Calculated properties

PBEsol gives the (001) surface of Nb5Ru6Pd (space group Immm) (12.7 Å film) a computed energy band gap of 0.00 eV.
HSE06 predicts that Ru3IrNiAl5 (space group P4mm) has a DOS within ~0.4 eV of EF of 0.300 states/eV per atom.
r2SCAN predicts that Sr2Na4SeS3 (space group Cm) (remark: doubtful) has an orientationally averaged effective hole mass (harmonic average) of 1.089 m₀.
r2SCAN predicts that Sc₂IrCu intermetallic (space group #225) has a DOS within ~0.4 eV of EF of 0.550 states/eV per atom.
r2SCAN gives ScTi₃Co₂Ni₆ intermetallic (space group #8) (remark: doubtful: a missing or small moment may come from starting with too little spin, or none) a density ρ of 7.326 g/cm^3, a mean distance to the closest neighbouring atom of 2.432 angstrom, a cell length a of 8.245 angstrom, a b-axis lattice constant of 4.699 angstrom, a cell length c of 8.147 angstrom and an average nearest-neighbor distance around Co (CN = 6) of 2.380 angstrom.
r2SCAN predicts that the (010) surface of LaTaN2O (space group P21/m) (7.8 Å film) has a surface formation energy of 1.04 J/m2.
HSE06 gives Y₂ScIn₂ intermetallic (space group #127) (remark: doubtful: it includes the strain energy of another functional's geometry) an E_form of -0.54 eV/atom.
PET-MAD-S 1.6 (machine-learned potential) gives ordered CaSe₀.₈Te₀.₂ (001) (space group #87) (film thickness 6.0 Å) a surface formation energy of 0.40 J/m2.
HSE06+D3 gives As₂OSeS (space group #12) a computed energy band gap of 1.80 eV.
rVV10 predicts that P_S (site 4 of 5) in TaHf₂S₅Te (space group #156) (1-in-20 replacement) has a DOS within ~0.4 eV of EF of 0.403 states/eV per atom.
r2SCAN gives neutral Va_I (next to 2 Mg and 1 V) in a sheet of magnesium vanadium iodide MgVI₄ (supercell size: 36 atoms, reference: pure elements) a defect formation energy of 3.45 eV.
optPBE-vdW predicts that the (110) face of PtCu intermetallic (space group #26) (film thickness 11.4 Å) (remark: doubtful: it includes the strain energy of another functional's geometry) has a surface formation energy of 1.83 J/m2.
r2SCAN+rVV10 gives SrPd₂Al intermetallic (space group #166) an E_form of -0.75 eV/atom.
HSE06 gives the vanadium zinc nitride V₂ZnN (space group #166) (remark: doubtful: it includes the strain energy of another functional's geometry) an E_form of -0.68 eV/atom.
rev-vdW-DF2 gives Bi₂PbTeSe₃ (space group #10) a V/N of 30.6 Å³/atom.
PET-OMat-S (machine-learned potential) gives CoMg₄Zn₄ intermetallic (space group #174) an E_form of 0.02 eV/atom.